DFT results

the study of a defect (r2SCAN, against HSE06's band edges, with one trapped carrier's self-interaction removed) gives Ga(Sn) in cubic Bi12SnO20 in I23 a mid-gap defect formation energy in the most favourable chemical-potential limit of -0.57 eV and a defect formation energy at mid-gap on the lowest-energy site under the most favorable growth conditions of -0.57 eV.